First-principles data

## thermal atomic layer deposition of iridium on the Ir(111) surface from IrCp(C2H4)2 followed by HI and then H2, doses: 10 Pa for 2 s then 100 Pa for 10 s then 100 Pa for 10 s, with 5 s purges
a mean-field microkinetic model on r²SCAN+rVV10//rev-vdW-DF2 (worse than guessing on published processes) results
remark: this model missed its lab check; the model has no sink for the precursor's carbon, so any that stays limits growth; self-limited growth
net Ir atom uptake per ALD cycle at 300 °C: 1.3 atoms/nm²
net Ir atom uptake per ALD cycle at 400 °C: 2.0 atoms/nm²

## thermal ALD recipe for IrSi on silicon-terminated IrSi(011) (axis convention b < a < c) with Ir(acetylacetonate)(CO)2 dosed before SiH3N(CH3)2, doses: 10 Pa for 2 s then 100 Pa for 10 s, with 5 s purges, acac: acetylacetonate
a mean-field microkinetic model on r²SCAN+rVV10//rev-vdW-DF2 (worse than guessing on published processes) results
remark: this model missed its lab check; growth from the precursor alone may be false; the precursor already loosens a ligand as it lands; the model has no sink for the precursor's carbon, so any that stays limits growth; saturation is unsure, as dense layers rebuild the surface; no growth of IrSi, with solid SiO2 favoured; that may be false, as this functional puts deposition too far uphill
net Ir atom uptake per ALD cycle at 100 °C: 0.00 atoms/nm²
net Si atom uptake per ALD cycle at 100 °C: 0.00 atoms/nm²
net Ir atom uptake per ALD cycle at 200 °C: 0.00 atoms/nm²
net Si atom uptake per ALD cycle at 200 °C: 0.00 atoms/nm²